| compound | symmetry | system | functional | remark | result | measured |
|---|---|---|---|---|---|---|
| ZnS | P3m1 | Ti(Zn) (site 3 of 8), sublattice concentration 1/24 | HSE06 | - | calculated energy gap between occupied and unoccupied states 1.547 eV; total spin moment m_s of the cell 2 μ_B; highest spin moment of any atom 1.552 μ_B | - |
| Y6PtZn5 | Cmmm | - | PET-MAD-S 1.6 (machine-learned potential) | - | lowest q = 0 optical phonon frequency ν_opt (minus sign if imaginary) 53.35 cm⁻¹ | - |
| Ni17Si | C2/m | middle impurity pair | SevenNet-l3i5 (machine-learned potential) | - | defect pairing energy (negative when pairing is favourable) -0.143 eV | - |
| LaAg2Zn2 | I4/mmm | (100) surface, 8.5 Å thin film | r2SCAN | - | work function φ 3.51 eV | - |
| MnFe2ZnN | P4/mmm | - | PBEsol | - | bulk modulus B_0 229 GPa | - |
| NbS3-I | P-1 | freestanding sheet, 1 layer thick | GAM | - | ionization energy 4.86 eV | - |
| ScSeS | C2/m | - | HSE06 | - | calculated minimum direct energy gap 1.816 eV | - |
| Ni2Cu7 | P-62m | Pd substituting for Cu (13-fold site), 14.3% Pd | r2SCAN+rVV10 | - | N(E) within ~0.4 eV of E_F 0.705 states/eV per atom | - |
| Ru3Co5Si8 | R3 | Pt(Co) (next to 7 Si), sublattice concentration 1/10 | r2SCAN | - | spin polarisation near the Fermi level -34.93 %; total spin moment m_s of the cell 5.007 μ_B; highest spin moment of any atom 0.922 μ_B | - |
| ScTi3 | Pmmn | (001) surface, 15.7 Å thin film | HISS | - | N(E) within ~0.2 eV of E_F 0.687 states/eV per atom | - |
| Ba2Au5Ga | I4mm | - | r2SCAN | - | formation energy from the elements -0.62 eV atom⁻¹ | - |
| CaInAlF6 | P312 | Cu(i) (q = 0), 27 atoms per supercell | DD-PBE0 | doubtful | calculated width of the largest electronic gap close to E_F 2.855 eV | - |
| Ir3Co | R-3m | (11-20) surface, 6.7 Å thin film | PBEsol+SOC | - | N(E) within ~0.2 eV of E_F 1.386 states/eV per atom; highest spin moment of any atom 1.770 μ_B; maximum on-site orbital magnetic moment (absolute value) 0.078 μ_B | - |
| ordered Sn0.25Ge0.5Si0.25Te0.5S1.5 | P1 | - | r2SCAN | doubtful | orientationally averaged effective hole mass (harmonic average) 1.456 m_0 | - |
| SnSi2N4 | Cc | V(Sn) (q = 0), 28 atoms per supercell | LAK | - | total spin moment m_s of the cell 4 μ_B; highest spin moment of any atom 0.625 μ_B | - |
| A15 Ti3Ir | Pm-3n | Hf substituting for Ti, 1 in 24 | HSE12s | - | N(E) within ~0.4 eV of E_F 0.945 states/eV per atom | - |
| Na2ZnGe2Se6 | Fmmm | P substituting for Se (2-fold site), 1 in 24 | HSE06 | - | calculated width of the largest electronic gap close to E_F 1.175 eV; calculated energy gap between occupied and unoccupied states 1.175 eV; total spin moment m_s of the cell 1 μ_B; highest spin moment of any atom 0.467 μ_B | undoped Na2ZnGe2Se6 (tetragonal): band gap = 2.36 eV |
| Cu2Al5 | R-3m | - | OFR2 | - | N(E) within ~0.4 eV of E_F 0.345 states/eV per atom | - |
| IrRh3 | Pm-3m | Co(Rh), sublattice concentration 1/24 | HSE06 | - | N(E) within ~0.4 eV of E_F 0.817 states/eV per atom; spin polarisation near the Fermi level 4.87 %; total spin moment m_s of the cell 0.716 μ_B; highest spin moment of any atom 2.429 μ_B | - |
| FeCo4Pd2Pt3 | Pmm2 | - | EAM (force field) | - | G_VRH 64.19 GPa; VRH Young's modulus 175.4 GPa; highest Γ-point phonon frequency of the simulation cell 252.4 cm⁻¹; energy of mixing ΔE_mix (reference states: FeCo4Pt5 and FeCo4Pd5, both in space group Pmmm) 6.463 meV atom⁻¹; Voigt-Reuss-Hill Poisson ratio ν_VRH 0.366; speed of sound (longitudinal, polycrystalline) 4.669 km s⁻¹ | - |
| AuCuInSn3 | P3m1 | V(Au) (q = 0) (next to 1 Au, 1 Cu and 6 Sn), 36 atoms per supercell | vdW-DF-cx | - | N(E) within ~0.4 eV of E_F 0.399 states/eV per atom | - |
| K2CuCoH6 | P-3m1 | (11-20) surface, 8.3 Å thin film | HSE06 | - | height difference between the highest and lowest nuclei in the film 7.618 Å; shortest interatomic distance 1.548 Å | - |
| Ag2Cu5 | I4/mmm | (100) surface, 6.9 Å thin film | HSE06 | doubtful: it includes the strain energy of another functional's geometry | E_surf 1.21 J m-2 | - |
| ordered Na0.5Li0.5BeAs | P-3m1 | (11-20) surface, 7.6 Å thin film | r2SCAN | - | E_surf 0.67 J m-2 | - |
| Ta3MoAsP3 | Amm2 | As(i) (q = 0), supercell size: 24 atoms, reference: pure elements | r2SCAN+SOC | doubtful: it includes the strain energy of another functional's geometry | ΔE_f 7.00 eV | - |
| Ge8S3Se5 | P1 | neutral Ge vacancy (site 1 of 6), 32-atom cell, from the pure elements | HSE06 | doubtful: it includes the strain energy of another functional's geometry | ΔE_f 1.67 eV | - |
| ordered Cd0.5Hg0.5S0.25Te0.75 | Cm | (010) surface, 11.2 Å thin film | HISS | - | electron affinity (EA) 4.27 eV | - |
| rhombohedral BaTiO3 | - | H(O), sublattice concentration 1/21 | r2SCAN+rVV10 | - | energy of substitution 4.39 eV | - |
| Fr2AgAuCl6 | I4/mmm | (100) surface, 3.6 Å thin film | HSE06 | - | average nearest-neighbour interatomic distance 2.575 Å; height difference between the highest and lowest nuclei in the film 3.235 Å; shortest interatomic distance 2.297 Å | - |
| Ag3Cu | P63/mmc | (10-10) surface, 9.7 Å thin film | SG4 | - | work function φ 4.31 eV | - |
| GaS | C2/m | - | HSE06+D3(BJ) | - | calculated minimum direct energy gap 2.779 eV; orientationally averaged effective hole mass (harmonic average) 1.042 m_0 | GaS (phase not stated): smallest direct gap = 3.05 eV (single crystal, 77 K) |
| LaRhGe | I41md | - | HISS+SOC | - | calculated band-gap energy 0.00 eV | - |